## orthorhombic Sr2ZnAs2 (Cmc21)
r²SCAN+rVV10 and r²SCAN results
max. longitudinal piezo coefficient e: 0.92 C m⁻²
largest longitudinal piezoelectric modulus d: 29.6 pC/N
maximum shear piezoelectric coefficient d: 46.6 pC/N
magnitude of the hydrostatic piezoelectric strain constant: 3.3 pC/N
largest longitudinal piezoelectric voltage constant: 146 mV m/N
highest thickness coupling coefficient k_t²: 8.0 %